Computed values

1. InSb (space group F-43m) doped with 2.3×10²⁰ cm⁻³ Ge occupying 1.56% of the Sb sublattice, periodic doping, neutral charge state, lattice vectors held at pristine r2SCAN+rVV10 values, SOC off: TASK on r²SCAN geometries (remark: not checked against measurements) dopant scattering potential for holes (rms matrix element times cell volume, between states 0.42 Å⁻¹ apart and 0.18 eV from the band edge) 47 eV Å³
2. Si3Ge (P-4m2) with B on 0.521% of the Si sites (1.9×10²⁰ cm⁻³), ordered alloy, periodic array of neutral dopants, site beside 4 Si, at the undoped r2SCAN lattice, site symmetry -42m, no spin-orbit coupling: LAK on r²SCAN geometries (remark: not checked against measurements; another form is close in energy, and other methods may prefer it) dopant scattering potential for holes (rms matrix element times cell volume, between states 0.40 Å⁻¹ apart and 0.08 eV from the band edge) 100 eV Å³
3. CdTe (space group F-43m) doped with 9.0×10²⁰ cm⁻³ Na occupying 6.25% of the Cd sublattice, periodic doping, neutral charge state, lattice vectors held at pristine r2SCAN+rVV10 values, SOC off: TASK on r²SCAN geometries (remark: not checked against measurements) dopant scattering potential for holes (rms matrix element times cell volume, between states 0.68 Å⁻¹ apart and 0.19 eV from the band edge) 46 eV Å³
4. SiGe (space group F-43m) doped with 3.7×10²⁰ cm⁻³ Be occupying 1.56% of the Ge sublattice, periodically doped ordered alloy, neutral impurities, r2SCAN cell parameters from before doping, excluding SOC: r2SCAN (remark: not checked against measurements) dopant scattering potential for holes (rms matrix element times cell volume, between states 0.49 Å⁻¹ apart and 0.26 eV from the band edge) 70 eV Å³
5. cubic BN (F-43m) with Be/(Be+B) = 6.25% (5.3×10²¹ cm⁻³), periodically repeated neutral dopants, lattice constants fixed at the undoped r2SCAN values, no SOC: LAK on r²SCAN geometries (remark: not checked against measurements) dopant scattering potential for holes (rms matrix element times cell volume, between states 1.23 Å⁻¹ apart and 0.47 eV from the band edge) 34 eV Å³
6. BP (F-43m) with 3.12% of the P atoms replaced by C (1.3×10²¹ cm⁻³), periodically repeated neutral dopants, lattice constants fixed at the undoped r2SCAN values, no SOC: r2SCAN (remark: not checked against measurements) dopant scattering potential for holes (rms matrix element times cell volume, between states 0.69 Å⁻¹ apart and 0.43 eV from the band edge) 23 eV Å³
7. CdTe (space group F-43m) doped with 9.0×10²⁰ cm⁻³ As occupying 6.25% of the Te sublattice, periodic doping, neutral charge state, lattice vectors held at pristine r2SCAN+rVV10 values, SOC off: LAK on r²SCAN geometries (remark: not checked against measurements) dopant scattering potential for holes (rms matrix element times cell volume, between states 0.68 Å⁻¹ apart and 0.19 eV from the band edge) 97 eV Å³
8. GaP (space group F-43m) doped with 7.7×10²⁰ cm⁻³ Zn occupying 3.12% of the Ga sublattice, periodically repeated neutral dopants, lattice constants fixed at the undoped r2SCAN values, no SOC: r2SCAN (remark: not checked against measurements) dopant scattering potential for holes (rms matrix element times cell volume, between states 0.58 Å⁻¹ apart and 0.27 eV from the band edge) 47 eV Å³